Crystal  Space group  Functional  DOS within ~0.4 eV of E_F [states/eV per atom]  G_Hill [GPa]  Hill Young's modulus E_H [GPa]  Highest phonon frequency at q = 0 for the cell used in the calculation [cm-1]  Poisson's ratio from the Hill-averaged bulk and shear moduli  Speed of sound (longitudinal, polycrystalline) [km/s]
NiZrSi2  No. 99  DFT (PBEsol)  0.356  61.35  157.9  358.7  0.287  5.917